Simulation summary

Compound & Symmetry & measured & Functional & Heat of formation [eV per atom] \\
\hline
KNO₃ & R3m, #160 & KNO3 (Pnma): formation enthalpy = -494.63 kJ/mol (298.15 K) & r2SCAN meta-GGA & -1.1 \\
Be₂Bi₃PSi₂ & C2, #5 & - & DFT (PBEsol) & 0.2 \\
chalcopyrite P₂SiZn & - & formation enthalpy = -123.9 kJ/mol & vdW-DF2 & -0.3 \\
Ti3W5 & Im-3m & - & PET-OMAD-S (machine-learned potential) & 0.0 \\
CsAgSe & P4/nmm & - & SG4 & -0.6 \\
Cd₄MgSSe₄ & R3m, #160 & - & HSE06 hybrid DFT & -0.9 \\
Fe₂PSiY & I4mm, #107 & - & r²SCAN+rVV10 & -0.8 \\
LaY2In3 & P4/mmm & - & DFT (PBEsol) & -0.6 \\